Computed values

| crystal | symmetry | method | remark | maximum zone-center phonon frequency (no LO-TO splitting) [1/cm] |
|---|---|---|---|---|
| L21 TiNi$_2$In | - | AM05 | without LO-TO splitting | 227 |
| Ga3 La1 Ni1 | I4mm | MACE-MPA-0 (machine-learned potential) | without LO-TO splitting | 227 |